Simulation summary

formula; symmetry; method; result
Ga3InNAs3; No. 38; DFT (r2SCAN); DOS within ~0.2 eV of EF 0.177 states/eV per atom
Ti6Al2As; No. 189; DFT (PBEsol); "DOS within ~0.2 eV of EF 0.852 states/eV per atom; polycrystalline shear modulus in the Voigt-Reuss-Hill approximation 63.46 GPa; aggregate Young's modulus Y (VRH) 163.6 GPa; c11 217.4 GPa; c12 80.16 GPa; c13 105.0 GPa"